First-principles data

r²SCAN gives MnFe2GeH (P4/mmm, tetragonal) a net magnetic moment of 1.57 μB/atom.